* Ag₂Cu₂Al₃ (R3m, rhombohedral): MS-PBEl DOS within ~0.4 eV of EF 0.276 states/eV per atom
* HfMoSi (101̄0) (P6̄2m, hexagonal), 12.1 Å film: r2SCAN+SOC work function Φ 4.11 eV
* Sr2NbN3 (C2/c), Si substituting for N (site 3 of 4), 1 in 12: DFT (r2SCAN) net spin magnetic moment per cell 1 Bohr magnetons, maximum atom-resolved spin moment 0.300 Bohr magnetons
* VCoSi (R3̄m, rhombohedral), neutral vanadium self-interstitial, 24-atom cell: hybrid DFT (HSE06) computed max. energy gap near EF 0.300 eV, computed electronic gap between occupied and empty levels 0.000 eV
* Sc₂Se (P3̄m1, trigonal): DFT-PBEsol DOS within ~0.4 eV of EF 1.110 states/eV per atom
* CsTaSBr₄ (100) (C2, monoclinic), 11.3 Å film: hybrid DFT (HSE06) computed bandgap energy 3.08 eV
* BaSr3Rh2H10 (Pmm2): AM05 (remark: doubtful: it includes the strain energy of another functional's geometry) enthalpy of formation -0.64 eV per atom
* Ti₂PtPdIn₂ (P6̄m2, hexagonal), Pb replacing In (next to 3 Pd, 2 Pt and 6 Ti), 1 in 12: r2SCAN+SOC (remark: doubtful: it includes the strain energy of another functional's geometry) ΔE_sub 0.80 eV
* WPt₆Ag (P4/mmm, tetragonal), Mg replacing Ag, 1 in 4: r2SCAN+SOC ΔE_sub -2.30 eV
* Cs2MoOCl5 (I4mm), (100) surface, 3.6 Å film: hybrid DFT (HSE06) ⟨dNN⟩ 2.488 Å, slab thickness between the outermost nuclei 3.385 Å, shortest interatomic distance 1.660 Å
* Sr₂Ag, film with its surfaces parallel to the (101) planes, about 10 Å thick, with In for the outermost Sr: DFT-PBEsol (remark: doubtful) DOS within ~0.2 eV of EF 0.791 states/eV per atom
* D022 TaNi3 (I4/mmm), (100) surface, 5.4 Å film: DFT (LDA) work function Φ 4.82 eV
* Sr₄RhAg, film with its surfaces parallel to the (010) planes, about 14 Å thick (on the ordered crystal's own axes), with Ba for the outermost Sr: HSEsol work function Φ 2.44 eV
* Mg₂TiAu₃ (101) (P4/mmm, tetragonal), 6.0 Å film: r2SCAN+D3(BJ)-ATM (remark: doubtful) DOS within ~0.2 eV of EF 0.545 states/eV per atom, spin polarisation near the Fermi level 16.23 %
* Ba₄Ni₄SiGe₇ (Cm, monoclinic): DFT (r2SCAN) atomic volume 21.6 A^3/atom
* TiRu₂Ge, film with its surfaces parallel to the (110) planes, about 8 Å thick: hybrid DFT (HSE06) DOS within ~0.2 eV of EF 0.286 states/eV per atom
* Cu₃AsS₄ (Pmn2₁, orthorhombic), Zn replacing As, 1 in 4: hybrid DFT (HSE06) ΔE_sub 0.89 eV
* SnO₂ (tin dioxide) (Pnma, orthorhombic), (001) surface, 11.3 Å film: PBEsol+D3 (remark: doubtful: it includes the strain energy of another functional's geometry) specific surface energy 0.90 J/m²
* CaRh₂O₆ (P3̄1m, trigonal), neutral vacancy on the Rh sublattice, 27-atom cell: DFT (r2SCAN) (remark: doubtful) average outward movement of the atoms coordinating the defect site 0.193 Å, largest atomic shift in the host crystal 0.204 Å
* BaH₅O₃Br (P4/nmm, tetragonal), Cl replacing O (1-fold site), 1 in 12: r2SCAN+D3(BJ) mean distance between the dopant and the closest atom 2.173 Å, relative variation of the volume per atom 16.41 %
* LaOH (110) (F4̄3m, cubic), 7.9 Å film: DFT-PBEsol electron affinity (EA) 1.17 eV
* Rb₂LiRhBr₆ (101̄0) (P3̄m1, trigonal), 18.9 Å film: DFT-PBEsol computed Eg^dir 1.430 eV
* CsRbTe₃ (110) (Cmc2₁, orthorhombic), 20.5 Å film: DFT-PBEsol electron affinity (EA) 3.32 eV
* NaLiTe (P4/nmm, tetragonal): DFT-PBEsol Voigt–Reuss–Hill shear modulus 15.01 GPa, E_VRH 37.51 GPa, elastic stiffness coefficient c11 52.30 GPa, elastic stiffness coefficient c12 6.87 GPa, elastic stiffness coefficient c13 16.05 GPa
* Ba₂SeTe (110) (P4/mmm, tetragonal), 6.8 Å film: hybrid DFT (HSE06) specific surface energy 0.25 J/m²
* Ca₃Mg₃In₂Ga (P6̄2m, hexagonal): PET-OMat-S (machine-learned potential) atomic volume 26.7 A^3/atom
* FrGaP (Immm, orthorhombic): DFT-PBEsol lowest zone-center optical phonon frequency (negative if imaginary) 32.99 cm⁻¹
* Hf₂CN (R3m, rhombohedral), neutral vacancy on the Hf sublattice (next to 3 C and 1 N), 28-atom cell: DFT (r2SCAN) DOS within ~0.4 eV of EF 0.220 states/eV per atom
* Cu₂BiSbS₂F₄ (Amm2, orthorhombic): DFT-PBEsol computed bandgap energy 1.75 eV
* Rb2KOCl (Cmcm), (110) surface, 7.9 Å film: DFT-PBEsol specific surface energy 0.23 J/m²
* SrAu₂SnSe₂S₂ (C2, monoclinic): DFT (r2SCAN) (remark: doubtful: it relaxed to a cell whose proportions differ from the given one's by over 8%) enthalpy of formation -0.80 eV per atom
* Ta₂MoAlN₂ (P2₁/m, monoclinic), Zr replacing Ta (site 1 of 2), 1 in 8: DFT (r2SCAN) ΔE_sub -1.46 eV